Calculated properties

## rhombohedral ZnIn2S4 (R3m), Sb substituting for S (next to 3 In), 25% Sb
HSE06 results
remark: doubtful: a missing or small moment may come from starting with too little spin, or none
calculated energy of the lowest unoccupied state relative to the highest occupied state: 0.000 eV
net magnetic moment of the simulation cell (spin only): 0.000 Bohr magnetons
largest local spin magnetic moment μ_spin: 0.000 Bohr magnetons